We ran r²SCAN+rVV10 on WOCl₄ adsorbed at the fluorinated (0001) face of α-Al₂O₃, 15.3 bridging F per square nanometre (associative (non-dissociative) adsorption at 0.73 nm⁻²) and found that its shortest adsorbate-surface W(ads)···F(surf) contact (non-bonded) is 3.64 Å, its maximum change in W–Cl bond length upon adsorption is 0.006 Å and its maximum change in W–O bond length upon adsorption is -0.001 Å.